We ran r2SCAN+rVV10 on the band of the O-H stretch of OH bonded to Si (2 modes per cell) at the reacting site after the step O-H* + O-HfBr3* → (O)2HfBr2* + HBr (earlier: HfBr4 binds at O-H and loses Br as HBr) on OH-terminated amorphous SiO2 (4.1 OH nm⁻²) (1.5 nm² cell) (remark: one small patch, and a learned potential made the glass; the product may have lower forms) and found that its bond length averaged over the stretching bonds is 0.961 Å and its bond-projected interatomic force constant in Cartesian coordinates is 50.3 eV/Å².